r²SCAN+rVV10 run on xenon fluoride nitrate (XeNO3F) in P21/c, no. 14 finished: distance between the nearest nitrogen and oxygen atoms = 1.21 Å, distance between the nearest xenon and fluorine atoms = 2.02 Å
r2SCAN run on Sc7Ni3 in P63mc, no. 186 finished: distance between the nearest scandium and nickel atoms = 2.58 Å
r²SCAN+U run on LaZnFeSnO6 in Pc, no. 7 finished: distance between the nearest iron and oxygen atoms = 1.89 Å, distance between the nearest zinc and oxygen atoms = 1.96 Å, distance between the nearest tin and oxygen atoms = 2.01 Å, distance between the nearest lanthanum and oxygen atoms = 2.34 Å
r²SCAN+U run on LaCrTaO6 in P-31c, no. 163 finished: distance between the nearest chromium and oxygen atoms = 1.92 Å, distance between the nearest tantalum and oxygen atoms = 1.98 Å, distance between the nearest lanthanum and oxygen atoms = 2.45 Å
r²SCAN+rVV10 run on ordered Sr2.5Ca0.5Bi2 in C2/m, no. 12 finished: distance between the nearest strontium and bismuth atoms = 3.31 Å, distance between the nearest calcium and bismuth atoms = 3.37 Å
r²SCAN+rVV10 run on RbLiBe2Cl6 in R-3, no. 148 finished: distance between the nearest beryllium and chlorine atoms = 1.92 Å, distance between the nearest lithium and chlorine atoms = 2.57 Å, distance between the nearest rubidium and chlorine atoms = 3.24 Å
r2SCAN run on RaAc2PdO5 in P4/mbm, no. 127 finished: distance between the nearest palladium and oxygen atoms = 2.02 Å, distance between the nearest actinium and oxygen atoms = 2.44 Å, distance between the nearest radium and oxygen atoms = 3.02 Å
r2SCAN run on Pb2CmSbO6 in C2/c, no. 15 finished: distance between the nearest antimony and oxygen atoms = 2.00 Å, Cm–O nearest-neighbor distance = 2.30 Å, distance between the nearest lead and oxygen atoms = 2.44 Å